Simulation summary

The (001) surface of TaTeS (P21/m) was studied in r2SCAN+D4, where its E_surf equals 0.15 J m-2.
Within r2SCAN meta-GGA, Y₃Si₅ON₉ (Pbcm) is found to have a K_0 of 185 GPa.
Within r2SCAN meta-GGA, the (0001) surface of Sc2MgN (P63/mmc) is found to have an E_surf of 1.07 J m-2.
Within r2SCAN meta-GGA, Zn₂NCl (Pna2₁) is found to have a formation energy from the elements of -0.64 eV atom⁻¹.
Within r2SCAN meta-GGA, AgCd2AlS4 (I-42m) is found to have a crystallographic density D_x of 4.36 g/cm^3, an energy relative to the most stable decomposition products of 0 meV/atom and a cohesive energy of the solid of 3.41 eV atom⁻¹.
Within r2SCAN+rVV10, ErBiO₃ (Ibca) (remark: 4f levels left out) is found to have a computed band gap of 2.59 eV.
Co₄Al₃Si (P4/mmm) was studied in r2SCAN meta-GGA, where its current spin polarization P (majority minus minority) equals 33 %, its ħω_p (minimum over directions) equals 4.40 eV, its max. eigenvalue of the ω_p tensor equals 4.59 eV, its ρ × λ equals 14.3 10⁻¹⁶ Ω m², its ρλ along the best axis equals 14.3 10⁻¹⁶ Ω m² and its product of bulk resistivity and mean free path along the least favourable axis equals 14.4 10⁻¹⁶ Ω m².
Within r2SCAN meta-GGA, the (310) surface of Cu2SnTeS2 (Cmc21) is found to have an E_surf of 0.32 J m-2.
Within DD-RSH-CAM with spin-orbit coupling, Bi₂In₄S₉ (P2₁/m) is found to have a computed bandgap difference (lowest direct − fundamental, DD-RSH-CAM) of 0.06 eV.
Within r2SCAN+rVV10, La₄InSb₂ (I-42d) (remark: the magnetic order is undecided) is found to have a maximum atomic magnetic moment μ_max of 0.07 Bohr magnetons, a saturation magnetisation μ_0M_s of 0.03 T, an absolute DOS spin polarization at E_F of 10 % and a FM stabilisation energy against the most favourable competing order of 1 meV per magnetic atom.
Zr3Mn4Si4 (Immm) was studied in r2SCAN meta-GGA, where its crystallographic density D_x equals 5.86 g/cm^3, its energy relative to the most stable decomposition products equals 34 meV/atom, its cohesive energy of the solid equals 5.09 eV atom⁻¹ and its DOS at E_F equals 0.40 per eV per atom.
the K₂AuHg (10-1) surface (P2₁/m) was studied in the study of adsorption in HSE06 (starting from r2SCAN's structures), where its ΔE_H* (HSE06) equals 0.19 eV.
Within r2SCAN meta-GGA, the (211) surface of TiRhSn (F-43m) is found to have an E_surf of 1.43 J m-2.
Within DD-RSH-CAM with spin-orbit coupling, YPS (Pnma) is found to have a computed bandgap difference (lowest direct − fundamental, DD-RSH-CAM) of 0.02 eV.
ScZr₃Co₂ (Cmme) was studied in r2SCAN meta-GGA, where its formation energy from the elements equals -0.15 eV atom⁻¹.
Within r2SCAN meta-GGA, the Ta₃Al (221) surface (Cmcm) is found to have a vacuum work function of 4.64 eV.